{"formula": "aluminum arsenide (AlAs)", "case": "nickel at an interstitial site (Ni(i)), uncharged", "xc": "r2SCAN + T-matrix", "remark": "not checked against measurements", "minimum resonant phonon-scattering frequency, sharp or broad, from the phase shifts δ(ω) [THz]": 1.9}
{"formula": "cubic diamond (carbon)", "case": "molybdenum substitutional (Mo(C)), charge state -1, 1 unpaired electron", "xc": "r2SCAN + T-matrix", "remark": "not checked against measurements; leaves out scattering by the defect's spin or reorientation; rough, as its electronic state depends on the k-points; the force constants are rough", "minimum resonant phonon-scattering frequency, sharp or broad, from the phase shifts δ(ω) [THz]": 5.3}